[PBEsol] LiPbSb (space group F-43m, #216): softest optical mode frequency at q = 0 (negative if unstable) = 103.8 1/cm
[r²SCAN] K2AuLiS2 (space group C2/m, #12): ρ = 3.322 g/cm^3, ⟨dNN⟩ = 2.579 angstrom, lattice constant a = 14.95 angstrom, b = 4.636 angstrom, c = 4.994 angstrom, angle β between the conventional lattice vectors a and c = 90.05 deg
[r²SCAN] SrIn2P2 (space group R-3m, #166): theoretical min. direct gap = 0.637 eV
[HSE06] ZrMoZn6 (space group P4/mmm): average volume per atom = 15.8 Å³/atom
[rSCAN] tricopper germanide (space group Pm-3m, #221) (remark: doubtful: it includes the strain energy of another functional's geometry): E_f = 0.04 eV atom⁻¹
[PBEsol] BaRhGa (space group P4/nmm, #129), using the SrRhGa cell parameters: ⟨dNN⟩ = 2.728 angstrom, Ba-site bond length averaged over the 9 nearest neighbours = 3.279 angstrom
[r²SCAN] Ti2CoAl3 (space group P4/mmm), on the lattice of Mn2CoAl3 (remark: without LO-TO splitting): highest-frequency Γ mode without LO–TO splitting = 459 1/cm
[HSE06] Sb2O2Te (space group I4/mmm, #139) (remark: without LO-TO splitting): highest-frequency Γ mode without LO–TO splitting = 378 1/cm